Simulation summary

Within PBEsol ΔSCF on r2SCAN+rVV10 geometries, a surface Zn atom (bonded to 4 O, and to O of the adsorbate; 1.1 Å below the adsorbate-free surface's top heavy atom) beside the adsorbed product of the step OH* + H2O2 → OOH* + H2O on hydroxylated (0001) surface of wurtzite ZnO with 5.6 bridging OH groups per nm² (adsorbed at an areal density of 0.92/nm²) (remark: the slab has an unscreened polarization field; the slab's own field lowers the top's lines by roughly 0.2 eV against the substrate's; the product may have lower forms) is found to have a XPS chemical shift of Zn 2p3/2 from the substrate component of 0.19 eV.